Ti3Os [Immm] by r2SCAN meta-GGA → ΔH_f -0.45 eV atom⁻¹
TlSbBr₆ [C2/m] by DFT-LDA (remark: doubtful: it includes the strain energy of another functional's geometry) → ΔH_f -0.75 eV atom⁻¹
W3Hg [Pm-3n] by HSE06 hybrid DFT → ΔH_f 0.63 eV atom⁻¹
CsLaSe2 [R-3m] by DFT (PBEsol) → ΔH_f -1.79 eV atom⁻¹
ordered Cd₀.₆₂₅Zn₀.₃₇₅Se₀.₅Te₀.₅ [R3m] by MACE-MPA-0 (machine-learned potential) → ΔH_f -0.53 eV atom⁻¹
GaAl₂PSb₂ [P3m1] by DFT-LDA (remark: doubtful: it includes the strain energy of another functional's geometry) → ΔH_f -0.17 eV atom⁻¹
In2AlGa3As4P2 [Cm] by DFT (PBEsol) → ΔH_f -0.28 eV atom⁻¹
BaCuAlSi₂ [I-4m2] by SevenNet-l3i5 (machine-learned potential) → ΔH_f -0.34 eV atom⁻¹
Ba2Sr2Ti2Se5S3 [P1] by MACE-MPA-0 (machine-learned potential) → ΔH_f -1.73 eV atom⁻¹
TiAl₂Si [I-4m2] by DFT (PBEsol) → ΔH_f -0.46 eV atom⁻¹
CdRh₂In [Fm-3m] by RPA@r²SCAN → ΔH_f -0.38 eV atom⁻¹
AgGa₃As₂Se₂ [P-4m2] by HSE06 hybrid DFT → ΔH_f -0.50 eV atom⁻¹
ordered Ga₀.₆Al₀.₄P₀.₈As₀.₂ [R3m] by r2SCAN meta-GGA → ΔH_f -0.59 eV atom⁻¹
InB₃P₄ [P-4m2] by DFT (PBEsol) → ΔH_f -0.13 eV atom⁻¹
Na₂AcBiSe₄ [P2/m] by r2SCAN meta-GGA → ΔH_f -1.42 eV atom⁻¹
Zr₃IrCoNiAl₃ [P-6] by WC → ΔH_f -0.73 eV atom⁻¹
tetragonal antiperovskite Li₂HOCl by r²SCAN+D3(BJ) → ΔH_f -1.86 eV atom⁻¹
MgGeTe₂ [R-3m] by AM05 → ΔH_f -0.43 eV atom⁻¹
Ti₃Ag [P4/mmm] by MACE-MPA-0 (machine-learned potential) → ΔH_f -0.01 eV atom⁻¹
ordered Zr₀.₅Ti₁.₅CS [P3m1] by HSE06 hybrid DFT → ΔH_f -1.43 eV atom⁻¹
BiAsSe₃ [R3m] by rVV10 → ΔH_f -0.22 eV atom⁻¹
CaMgTe₂ [R-3m] by BLYP (remark: doubtful: it includes the strain energy of another functional's geometry) → ΔH_f -1.30 eV atom⁻¹
La2Zn3 [P-3m1] by DFT (PBEsol) → ΔH_f -0.17 eV atom⁻¹
In2GeTe4 [C2/m] by DFT-LDA → ΔH_f -0.17 eV atom⁻¹